First-principles data

InAl3P3As (Pmm2) (at 4.5 GPa) was studied in DFT-r2SCAN, where its static dielectric constant equals 10.0.
Cs3H2F (Immm) was studied in r²SCAN+D3(BJ), where its static dielectric constant equals 8.6.
Li3NbSe2Te2 (Cmm2) was studied in DFT-r2SCAN, where its static dielectric constant equals 4.7.
Within DFT-r2SCAN, Mg2ZnCdTe4 (Pm) (+2.4% biaxial strain in (001), no Poisson relaxation) is found to have a static dielectric constant of 9.4.
SrGeF (R-3m) was studied in DFT-r2SCAN (remark: doubtful), where its static dielectric constant equals 13.7.
BeCdZnTe2Se (C2) was studied in DFT-PBEsol (remark: doubtful), where its static dielectric constant equals 10.9.
Rb2Li2PtO4 (C2/m) (constrained to the K2Li2PtO4 lattice) was studied in DFT-r2SCAN, where its static dielectric constant equals 8.4.
Experimentally, Sr2ScSbO6 (tetragonal) has a static permittivity of 12.5 (at 1 MHz). Sr2ScSbO6 (C2/m) was studied in DFT-r2SCAN, where its static dielectric constant equals 19.8.
Within DFT-r2SCAN, K2Li2ThO4 (C2/m) (-0.75% (001) biaxial strain) is found to have a static dielectric constant of 9.9.
Experiment gives ZnO (wurtzite, P63mc) a static permittivity of 8.5 (averaged). ZnO (P63mc) was studied in DFT-PBEsol (remark: doubtful), where its static dielectric constant equals 10.7.
NaBC (P63/mmc) (+1.5% (0001) biaxial strain) was studied in DFT-r2SCAN, where its static dielectric constant equals 11.0.
Within DFT-PBEsol, Li2AlIrO4 (P2/m) (-2% (100) biaxial strain) is found to have a static dielectric constant of 15.5.
CsVOBrCl3 (P1) was studied in DFT-r2SCAN (remark: doubtful), where its static dielectric constant equals 6.3.
Within DFT-PBEsol, CsBrCl2 (R-3m) is found to have a static dielectric constant of 8.2.
Within DFT-PBEsol, Ba2ScLiO4 (P4/mmm) is found to have a static dielectric constant of 26.3.
As measured, Ge (phase not stated) has a static permittivity of 15.8 (single crystal, 77 K, p-type, 20 ohm cm, at 61 GHz). ST12 germanium (-1.5% (001) biaxial strain) was studied in DFT-PBEsol (remark: doubtful), where its static dielectric constant equals 36.6.